First-principles data

Task: estimate the r2SCAN meta-GGA result for a neutral Hf-on-vanadium antisite in HfTiV₈Si₆ (C2) (32-atom cell, from the pure elements).
Answer: formation enthalpy 0.3 eV

Q: What does PBEsol+SOC give for MnPd3Pt2 (C2) (remark: not the ground state; doubtful: it includes the strain energy of another functional's geometry)?
A: The enthalpy of mixing ΔH_mix from the C2/m end members MnPt₅ and MnPd₅ is -31.85 meV atom⁻¹.

Task: estimate the vdW-DF3-opt1 result for a substitutional Cd impurity at the Mo site in MoP (P3m1) (1 in 18).
Answer: density of states within about 0.4 eV of the Fermi energy 0.392 states/eV per atom

Q: What does r2SCAN0 give for a neutral Cd-on-Zn antisite (site 2 of 2) in MgCdZnSe3 (P3m1) (48-atom cell)?
A: The calculated widest DOS gap near the Fermi level EF is 3.029 eV and the calculated electronic gap between occupied and empty levels is 3.029 eV.

Q: What does DFT-LDA give for a Sc₂NiAl₄Si₂(101) slab (I4/mmm) (7.8 Å film)?
A: The work function Φ is 4.4 eV.

Q: What does EAM (force field) give for a TaMo₃(110) slab (Fm3̄m) (8.9 Å film)?
A: The surface energy γ is 2.2 J/m².

Task: estimate the r2SCAN meta-GGA result for Ti₆PdSb (Pm3̄).
Answer: lattice parameter a 5.120 angstrom

Q: What does r2SCAN+rVV10 give for a neutral O vacancy (site 1 of 4) in Co₂P₂O₇ (P2₁/c) (44-atom cell) (remark: not the ground state)?
A: The calculated widest DOS gap near the Fermi level EF is 1.435 eV and the calculated electronic gap between occupied and empty levels is 1.435 eV.

Q: What does DFT (PBEsol) give for a (001) film of Y2CoAl4Ge2 (about 10 Å thick (on the ordered crystal's own axes), with Sc for the outermost Y)?
A: The density of states within about 0.2 eV of the Fermi energy is 0.601 states/eV per atom.

Q: What does HISS give for the (010) surface of SnSiGe2 (Pmc21) (21.3 Å film, hydrogen-capped)?
A: The calculated energy gap is 1.0 eV.

Task: estimate the rVV10 result for a neutral Se vacancy (site 3 of 4) in Ta₃ReSe₈ (Imm2) (24-atom cell) (remark: doubtful: the average over energy may be far from the value at the Fermi level itself, and can even change the other way).
Answer: density of states within about 0.4 eV of the Fermi energy 0.253 states/eV per atom

Task: estimate the r2SCAN meta-GGA result for a Li₄SrBi₂(112̄0) slab (R3̄m) (4.8 Å film).
Answer: valence band maximum below the vacuum level 3.5 eV

Q: What does HSE06 hybrid DFT give for Br substituting for S in Sc2InS (R-3m) (1 in 7)?
A: The density of states within about 0.4 eV of the Fermi energy is 0.374 states/eV per atom.

Task: estimate the DFT-LDA result for a neutral O vacancy (site 2 of 2) in Mg₂YBiO₆ (R3) (40-atom cell, from the pure elements) (remark: doubtful: it includes the strain energy of another functional's geometry).
Answer: formation enthalpy 3.3 eV

Task: estimate the vdW-DF-cx result for Rh₂Al₂Ge (C2/m).
Answer: density of states within about 0.4 eV of the Fermi energy 0.428 states/eV per atom

Q: What does HSE06 hybrid DFT give for a Nb₂Mn₃Al(101̄0) slab (P6₃/mmc) (4.2 Å film) (remark: doubtful: it includes the strain energy of another functional's geometry)?
A: The surface energy γ is 2.2 J/m².